Si substituting for Sb (10-fold site) in RbKAuSb (Amm2) (1 in 8) was studied in r2SCAN meta-GGA, where its lattice constant a equals 6.780 Å, its b equals 10.70 Å, its lattice constant c equals 7.894 Å, its average distance from the dopant site to its 2 nearest neighbors equals 2.395 Å and its ΔV/V (per-atom volumes) equals -0.885 %. Within r2SCAN meta-GGA, B replacing N (next to 3 Nb and 3 Ta) in C1 N4 Nb3 Ta2 (P-6m2, No. 187) (1 in every 16 substituted) is found to have a lattice constant a of 2.980 Å, a lattice constant c of 14.36 Å, an average distance from the dopant site to its 6 nearest neighbors of 2.253 Å and a ΔV/V (per-atom volumes) of 0.826 %. Within HSE06+D3, Se5 V2 (Pmmn, No. 59) is found to have a lattice constant a of 4.463 Å, a b of 14.50 Å, a ρ of 4.010 g cm⁻³, a mean nearest-neighbour (NN) spacing of 2.241 Å and a mean nearest-neighbour (NN) distance of vanadium for a coordination number of 5 of 2.378 Å. Nb replacing Ta in Ge1 Mn1 Ta1 (P-62m, No. 189) (1 in every 9 substituted) was studied in DFT (PBEsol) (remark: doubtful), where its lattice constant a equals 6.435 Å, its lattice constant c equals 3.544 Å, its average distance from the dopant site to its 11 nearest neighbors equals 2.774 Å and its ΔV/V (per-atom volumes) equals 0.952 %.